- MnFe2AlC [No. 12]: r2SCAN C46 7.0 GPa
- Ag3AsO4 [No. 15]: r2SCAN C11 67.3 GPa, C12 63.2 GPa, C13 68.5 GPa, C22 96.9 GPa, C23 88.0 GPa, C33 138 GPa
- NaGdTiO4 [No. 129]: r2SCAN C11 224 GPa, C12 53.5 GPa, C13 102 GPa, C33 166 GPa, C44 53.0 GPa, C66 74.2 GPa
- Na3In(PO4)2 [No. 12]: r2SCAN C46 9.7 GPa
- TiSnSe4 [No. 12]: r²SCAN+rVV10 C46 -11.3 GPa
- NbAuZn2 [No. 123]: r2SCAN C11 228 GPa, C12 99.7 GPa, C13 126 GPa, C33 170 GPa, C44 83.5 GPa, C66 29.7 GPa
- Ca3MgPd3 [No. 63]: r2SCAN C44 30.4 GPa, C55 24.2 GPa, C66 28.5 GPa
- PdTi2S4 [C2/m]: r2SCAN C11 143 GPa, C12 65.7 GPa, C13 58.4 GPa, C22 169 GPa, C23 47.8 GPa, C33 143 GPa
- C12H24N2O2 [No. 14]: r²SCAN+rVV10 C44 7.4 GPa, C55 20.3 GPa, C66 3.4 GPa, C15 -9.1 GPa, C25 4.6 GPa, C35 -1.5 GPa
- Zr2Pd2Zn [No. 127]: r2SCAN C11 175 GPa, C12 114 GPa, C13 122 GPa, C33 178 GPa, C44 47.8 GPa, C66 53.0 GPa
- KAs4O6I [No. 191]: r²SCAN+rVV10 C11 164 GPa, C12 58.7 GPa, C13 12.0 GPa, C33 34.6 GPa, C44 5.3 GPa
- TiCoP [Pnma]: r2SCAN C11 388 GPa, C12 147 GPa, C13 126 GPa, C22 379 GPa, C23 151 GPa, C33 417 GPa